Sc3RuAl3Sn2 in P-62m by PBEsol (remark: doubtful) → bulk resistivity at room temperature 60.1 μΩ·cm
monoclinic Ru2Rh in C2/c, No. 15, same cell size and shape as Ru2Ni by r2SCAN → bulk resistivity at room temperature 7.9 μΩ·cm
tetragonal ordered Ba0.5Sr0.5GaGe in P4mm, No. 99 by r2SCAN → bulk resistivity at room temperature 32.0 μΩ·cm
orthorhombic MoIr2 in Cmcm, No. 63 by PBEsol → bulk resistivity at room temperature 18.3 μΩ·cm
Mo by r2SCAN → bulk resistivity at room temperature 5.4 μΩ·cm [observed: resistivity 5.2 μΩ cm (bcc, 273 K)]
W2Cu3Zn in P4/mmm by r2SCAN → bulk resistivity at room temperature 12.5 μΩ·cm
trigonal Ta2V4C3 in P3m1, No. 156 by r2SCAN → bulk resistivity at room temperature 32.9 μΩ·cm
rhombohedral Ti3NbCN3 in R3m, No. 160 by r2SCAN → bulk resistivity at room temperature 27.9 μΩ·cm
ZrTa3Ga2 in Fmm2 by PBEsol → bulk resistivity at room temperature 41.3 μΩ·cm
orthorhombic NbP2 in Immm, No. 71 by r2SCAN (remark: doubtful) → bulk resistivity at room temperature 61.3 μΩ·cm
TiMo2AlC2 in P63/mmc by PBEsol → bulk resistivity at room temperature 44.4 μΩ·cm
tetragonal Pt2Rh in I4/mmm, No. 139 by PBEsol → bulk resistivity at room temperature 9.1 μΩ·cm